| compound | case | functional | remark | result |
|---|---|---|---|---|
| Si diffusion along the Ir(111)/Ti-terminated TiN(111) coincidence interface | domain-matched at 16:13 surface unit cells, 13.9° twist, TiN carrying strains of 0.8% and 0.8% | DFT (r2SCAN) | this method missed its lab check; an idealized interface | energy of the substitutional Si above the most stable state of Si there 0.00 eV |
| Si diffusion in bulk hcp Ru | - | DFT (PBEsol) | the same calculation in r2SCAN missed its lab check | energy of the substitutional Si above the most stable state of Si there 0.00 eV; energy of the pair of substitutional Si and a vacancy on Ru sites above the most stable state of Si there 2.74 eV |
| Si diffusion along the coherent interface of Rh(111) with Ru(0001) | matched at 1:1 surface cells, rotated by 0°, Ru strained by -0.6% and -0.6% | DFT (r2SCAN) | this method missed its lab check; an idealized interface | energy of the substitutional Si above the most stable state of Si there 0.00 eV; energy of the pair of substitutional Si and a vacancy on Rh sites above the most stable state of Si there 1.63 eV |